First-principles data

| crystal | system | theory | remark | result |
|---|---|---|---|---|
| amorphous InGaZnO₄ cooled from the melt at 3 K/ps | O atom (bonded to 1 In, 1 Ga and 1 Zn; to 2 In, 1 Ga and 1 Zn without the defect; 2.66 Å from the defect) at an O vacancy (charge 0; the missing O was bonded to 1 In, 1 Ga and 2 Zn; nearest metals Zn at 1.4 Å, Zn at 1.7 Å, In at 2.3 Å, Ga at 2.7 Å and Ga at 3.1 Å) | HSE06 on r2SCAN geometries | such values missed their lab check; a learned potential made the glass; includes a lasting rearrangement of the glass; the sign means little, as η is near 1 | nuclear quadrupole coupling constant C_Q of ¹⁷O -4.94 MHz |
| amorphous SiO₂ after drying, with exposed, strained Si and a free OH coverage of 1.4 per nm² | SiHCl3 adsorbed, at a gas pressure of 10 Pa, in a 1.45 nm² simulation cell | transition-state theory on optB88-vdW//r2SCAN+rVV10 | not checked against measurements; one patch of a glass that a learned potential made; the slab has a lower form | base-10 logarithm of the equilibrium fractional coverage of the intact adsorbate at 250 °C, without reactions -5.7 |